Simulation summary

## ordered Sr0.5Ca0.5(1 1 0) slab (space group P4/mmm), 11.5 Å thick
AM05 results
WF: 2.47 eV

## GaAlIn4N6 (space group Cm)
DFT-PBE results
lattice parameter a: 12.71 Å
length of lattice vector b: 3.424 Å
lattice parameter c: 8.147 Å